DFT results

[DFT-r2SCAN] Y4IrGa3 (Pmm2, orthorhombic): interband part of Im ε(ω) at a photon energy of 0.5 eV = 69, interband part of Im ε(ω) at a photon energy of 0.75 eV = 45, interband part of Im ε(ω) at a photon energy of 1 eV = 27, interband part of Im ε(ω) at a photon energy of 1.25 eV = 25, interband part of Im ε(ω) at a photon energy of 1.5 eV = 20, interband part of Im ε(ω) at a photon energy of 2 eV = 18
[DFT-r2SCAN] Nb3O7F (Pnma, orthorhombic): mean net atomic charge of Nb from Bader analysis = 2.91 e, mean net atomic charge of O from Bader analysis = -1.14 e, mean net atomic charge of F from Bader analysis = -0.77 e
[DFT-r2SCAN] Y5Pt2O12 (C2/m): absolute value of the spin moment μS at the Pt site (SOC included) = 0.13 μB, net spin magnetisation including spin-orbit coupling = 0.74 μB per formula unit
[r2SCAN+U] Sr4NiFe3O12 (Im-3m, cubic): Sr 4d PDOS at EF (states/eV/Sr atom) = 0.010, Ni 3d PDOS at EF (states/eV/Ni atom) = 0.16, Fe 3d PDOS at EF (states/eV/Fe atom) = 0.088, O 2p PDOS at EF (states/eV/O atom) = 0.32
[r2SCAN+U] Ba3Fe2ScO9 (P-3m1): bulk modulus B0 = 135 GPa
[DFT-r2SCAN] Sc2Mg6Zr (P6/mmm): Sc 3d PDOS at EF (states/eV/Sc atom) = 1.53, Zr 4d PDOS at EF (states/eV/Zr atom) = 1.77
[DFT-r2SCAN] SrAu4Ga8Si (P4mm, tetragonal): shear elastic modulus = 22.1 GPa, elastic modulus = 60.8 GPa, ν = 0.38, calculated density = 8.92 g/cc, incompressibility K = 83.3 GPa, A^U = 0.55
[DFT-r2SCAN] NbV2Rh3 (P4/mmm): mean net atomic charge of Nb from Bader analysis = 0.96 e, mean net atomic charge of V from Bader analysis = 1.12 e, mean net atomic charge of Rh from Bader analysis = -1.07 e
[DFT-r2SCAN] La4PtAg3 (Pmm2, orthorhombic): average atomic basin volume of lanthanum from Bader analysis = 25.3 Å3, average atomic basin volume of platinum from Bader analysis = 31.6 Å3, average atomic basin volume of silver from Bader analysis = 30.2 Å3
[DFT-r2SCAN] La5Ir2Ge (I4/mcm): average atomic basin volume of lanthanum from Bader analysis = 24.9 Å3, average atomic basin volume of iridium from Bader analysis = 30.1 Å3, average atomic basin volume of germanium from Bader analysis = 36.2 Å3
[DFT-r2SCAN] Ta6SnSb (Pm-3): interband part of Im ε(ω) at a photon energy of 3 eV = 19, interband part of Im ε(ω) at a photon energy of 5 eV = 13
[r2SCAN+rVV10] Ca6ZrSe8 (Fm-3m, cubic): elastic stiffness C11 = 106 GPa, elastic stiffness C12 = 18.5 GPa, elastic stiffness C44 = 26.3 GPa
[DFT-r2SCAN] Ag2Zn9Al (P4/mmm, tetragonal): average atomic basin volume of silver from Bader analysis = 17.8 Å3, average atomic basin volume of zinc from Bader analysis = 14.5 Å3, average atomic basin volume of aluminum from Bader analysis = 12.0 Å3
[r2SCAN+rVV10] Ca4Bi2Sb (I-42d, tetragonal): occupation n_6s per Bi atom = 1.8, EF-referenced center of mass of the occupied Bi 6s partial DOS = -9.99 eV, occupation n_6p per Bi atom = 4.7, EF-referenced center of mass of the occupied Bi 6p partial DOS = -1.33 eV, occupation n_5s per Sb atom = 1.8, EF-referenced center of mass of the occupied Sb 5s partial DOS = -8.35 eV
[r2SCAN shifted to the HSE06 gap] Rb3MgHg2F9 (P-3m1, trigonal): direct absorption onset at α = 1 μm⁻¹ = 4.14 eV, calculated absorption onset relative to the band gap = 0.31 eV, direct absorption onset at α = 10 μm⁻¹ = 5.85 eV, coefficient of direct absorption for 589 nm light = 0.00 per μm, ideal solar cell efficiency for a 0.5 μm thick absorber with direct absorption only = 0.0 %
[DFT-r2SCAN] CrCoIr6 (P4/mmm, tetragonal), 193Ir Mössbauer spectrum: ⟨δ⟩ relative to Ir metal = 0.55 mm/s
[DFT-r2SCAN] MnRh3Zn3 (R-3m, rhombohedral): average atomic basin volume of manganese from Bader analysis = 12.1 Å3, average atomic basin volume of rhodium from Bader analysis = 18.0 Å3, average atomic basin volume of zinc from Bader analysis = 12.7 Å3
[DFT-r2SCAN] FrHF2 (I4/mcm, tetragonal): heat of formation = -2.37 eV/atom
[r2SCAN+rVV10] BaSb2 (P21/m, monoclinic): ρλ along the worst axis = 440 ×10⁻¹⁶ Ω m²
[DFT-r2SCAN] K2DyNpO6 (Fm-3m, cubic) (remark: 4f levels left out): calculated lowest direct bandgap = 1.41 eV, bandgap calculated with spin–orbit coupling (SOC) = 1.05 eV, calculated lowest direct bandgap including spin-orbit interaction = 1.05 eV
[r2SCAN+rVV10] CsPCl6 (R-3m, rhombohedral): energy separation between the two highest valence bands = 0.00 eV
[DFT-r2SCAN] Pd4Cu3Zn2 (P-3m1, trigonal): R at λ = 450 nm = 55 %, R at λ = 550 nm = 61 %, R at λ = 633 nm = 67 %, R at λ = 650 nm = 68 %
[DFT-r2SCAN] CrPd12Au3 (P4/mmm, tetragonal): average atomic basin volume of chromium from Bader analysis = 10.5 Å3, average atomic basin volume of palladium from Bader analysis = 15.3 Å3, average atomic basin volume of gold from Bader analysis = 17.2 Å3
[r2SCAN+rVV10] BaTeSe4 (C2/c, monoclinic): smallest selenium–selenium separation d_min = 2.43 Å, Te–Se nearest-neighbor distance = 2.81 Å, Ba–Se nearest-neighbor distance = 3.31 Å